Simulation summary

At the r²SCAN level, orthorhombic YNiGe2 (No. 63) shows a calculated Eg of 0.0 eV.
According to HSE, trigonal NiZrSe2 (No. 156) has a calculated Eg of 0.5 eV.
According to r²SCAN, cubic MgAg2Sn (No. 225) has a calculated Eg of 0.0 eV.
According to HSE, orthorhombic Sb2O3 (No. 56) has a calculated Eg of 3.2 eV. When Sb2O3 (Pccn) is measured, the optical gap is 3.3 eV (orthorhombic).